Computed values

With r²SCAN+rVV10, we obtain for TiSi2(021) [Cmcm] deposited on cubic CaF2(111) a smallest cross-interface atomic separation of 1.78 Å and an interface dipole of 0.97 eV.
With r²SCAN+rVV10, we obtain for orthorhombic RuP2(101) deposited on cubic InAs(100) a smallest cross-interface atomic separation of 2.25 Å and an interface dipole of -0.40 eV.